DFT results

* Mg2NbPt3 intermetallic (#123): r²SCAN energy width ΔE of the hyperbolic window 0.00 eV, average interband ε₂ between 800 and 2500 nm 39
* FeCo7 (Immm): r²SCAN energy width ΔE of the hyperbolic window 0.00 eV, average interband ε₂ between 800 and 2500 nm 17
* BaCu2Ga2Al intermetallic (#63): r²SCAN energy width ΔE of the hyperbolic window 0.00 eV, average interband ε₂ between 800 and 2500 nm 30
* LaTi2Ni2 (I4/mmm): r²SCAN energy width ΔE of the hyperbolic window 0.00 eV, average interband ε₂ between 800 and 2500 nm 38
* Mg12InSn3 intermetallic (#123): r²SCAN energy width ΔE of the hyperbolic window 0.00 eV, average interband ε₂ between 800 and 2500 nm 30
* lanthanum gold oxide (La4Au2O) (#64): r²SCAN energy width ΔE of the hyperbolic window 0.00 eV, average interband ε₂ between 800 and 2500 nm 33
* ZrPd5Al4 intermetallic (#123): r²SCAN energy width ΔE of the hyperbolic window 0.00 eV, average interband ε₂ between 800 and 2500 nm 23
* Sc3Mg3Ag2 intermetallic (#47): r²SCAN energy width ΔE of the hyperbolic window 0.00 eV, average interband ε₂ between 800 and 2500 nm 30
* La2Ni3 intermetallic (#64): r²SCAN energy width ΔE of the hyperbolic window 0.00 eV, average interband ε₂ between 800 and 2500 nm 43
* ScSe2S (#63): r²SCAN+rVV10 energy width ΔE of the hyperbolic window 1.95 eV, average interband ε₂ between 800 and 2500 nm 11
* Sr2In7 intermetallic (#164): r²SCAN energy width ΔE of the hyperbolic window 0.00 eV, average interband ε₂ between 800 and 2500 nm 52
* AgAl3 intermetallic (#2): r²SCAN energy width ΔE of the hyperbolic window 0.00 eV, average interband ε₂ between 800 and 2500 nm 67